- Sb2Te3 (antimony telluride), recoiling Sb atom, tetradymite structure, bonded to 6 Te, 140-atom cell at 0 K, at r2SCAN+rVV10's lattice, kicked about 3° off [11-20], 43° from pointing at a bonded neighbour, on a line that passes 0.2 Å from the Sb atom 4.3 Å ahead, one trajectory after a recoil of 7.57 eV: r2SCAN molecular dynamics distance between the recoiling atom and its original site 8.04 fs into the recoil 0.28 Å, distance between the recoiling atom and its original site 11.33 fs into the recoil 0.39 Å, distance between the recoiling atom and its original site 18.04 fs into the recoil 0.61 Å, distance between the recoiling atom and its original site 25.1 fs into the recoil 0.83 Å, distance between the recoiling atom and its original site 36.98 fs into the recoil 1.16 Å, distance between the recoiling atom and its original site 52.15 fs into the recoil 1.48 Å
- AlSb (F-43m), recoiling Sb atom, bonded to 4 Al, 144-atom cell at 0 K, kicked along [0.17 -1 0.01], 48° from pointing at a bonded neighbour, on a line that passes 1.8 Å from the Al atom 4.8 Å ahead, one trajectory after a recoil of 14.3 eV: r2SCAN molecular dynamics distance between the recoiling atom and its original site 75.89 fs into the recoil 2.80 Å, distance between the recoiling atom and its original site 117.34 fs into the recoil 3.69 Å, distance between the recoiling atom and its original site 170.91 fs into the recoil 4.11 Å, distance between the recoiling atom and its original site 258.56 fs into the recoil 4.39 Å, distance between the recoiling atom and its original site 385.18 fs into the recoil 4.37 Å, distance between the recoiling atom and its original site 574.35 fs into the recoil 3.94 Å
- HfO2 (hafnium oxide), recoiling Hf atom, monoclinic baddeleyite structure, axes a < b < c, β = 99°, bonded to 7 O, 192-atom cell at 0 K, kicked along [-1 -0.09 0.02], 47° from pointing at a bonded neighbour, on a line that passes 0.8 Å from the O atom 3.5 Å ahead, one trajectory after a recoil of 51.4 eV: r2SCAN molecular dynamics distance between the recoiling atom and its original site 92.08 fs into the recoil 3.87 Å, distance between the recoiling atom and its original site 137.9 fs into the recoil 3.94 Å, distance between the recoiling atom and its original site 207.88 fs into the recoil 4.19 Å, distance between the recoiling atom and its original site 308.63 fs into the recoil 4.62 Å, distance between the recoiling atom and its original site 462.38 fs into the recoil 4.21 Å, distance between the recoiling atom and its original site 694.87 fs into the recoil 4.51 Å